DFT results

r2SCAN run on Ga2ZnSnN4 in Pm finished: theoretical band gap E_g = 0.61 eV
r2SCAN run on ordered ScAgAl0.5Ga0.5 in Amm2 (remark: doubtful: the cell and its end members may not have kept one structure) finished: energy relative to the composition-weighted average of ScAgGa and ScAgAl in their P-6m2 forms = -1.077 meV/atom
HSEsol run on HfY2MgO6 in R-3, at the lattice parameters of MgLa2HfO6 finished: theoretical E_g (direct) = 5.726 eV
MACE-MPA-0 (machine-learned potential) run on WLaO4 in Cmmm finished: arithmetic mean of the Voigt and Reuss shear moduli = 49.06 GPa, Hill Young's modulus E_H = 132.5 GPa, Poisson's ratio (Voigt–Reuss–Hill average) = 0.350, polycrystalline P-wave velocity = 5.470 km s⁻¹, speed of sound (shear waves, polycrystal) = 2.626 km s⁻¹, Θ_D (elastic) = 356.1 K